Computed values

formula, space group, case, theory, remark, CBM effective mass [mₑ]
C18H12F4, "P-1, #2", "+2% uniaxial strain along [010], other dimensions held", non-SCC DFTB+LJ (tight binding), doubtful, 5.06